DFT results

Within r2SCAN+rVV10, the (114) surface of MgSnBi2 [I-42d] is found to have a specific surface energy of 0.56 J m-2. Within r²SCAN, ZrTi2Co3(103) [P4/mmm] is found to have a specific surface energy of 2.17 J m-2. Zr2Ti3Os(10-11) [R-3m] was studied in r²SCAN, where its specific surface energy equals 2.21 J m-2. Cd3O2S(33-1) [Cc] was studied in r²SCAN, where its specific surface energy equals 0.70 J m-2. Within r²SCAN, Ba24FeZr5O36(02-1) [P1] is found to have a specific surface energy of 0.70 J m-2. Within r²SCAN, Ba4Ag3In(001) [Pm] is found to have a specific surface energy of 0.45 J m-2. aluminium monoselenide(0001) [R3m] was studied in r²SCAN, where its specific surface energy equals 0.03 J m-2. trinickel boride(301) [Pnma] (non-spin-polarized) was studied in GGA-PBEsol, where its specific surface energy equals 2.85 J m-2. Sr14Nb6O29(011) [P1] was studied in r²SCAN, where its specific surface energy equals 0.86 J m-2. The (100) surface of V6ReGa [Pm-3] was studied in r²SCAN, where its specific surface energy equals 2.76 J m-2. The (121) surface of Ag2BeSiTe4 [I-4] was studied in r2SCAN+rVV10, where its specific surface energy equals 0.50 J m-2. Within r²SCAN, lutetium dodecaboride(110) [Fm-3m] is found to have a specific surface energy of 2.67 J m-2. The (21-30) surface of Nd3TiSb5 [P63/mcm] was studied in r²SCAN, where its specific surface energy equals 0.65 J m-2. Within r2SCAN+rVV10, niobium(II) oxide(100) [Pm-3m] is found to have a specific surface energy of 1.93 J m-2. L-antimony(III) oxide fluoride(101) was studied in r2SCAN+rVV10, where its specific surface energy equals 0.21 J m-2. Within r²SCAN, Hf2Ti3Si4(110) [P21/c] is found to have a specific surface energy of 2.24 J m-2.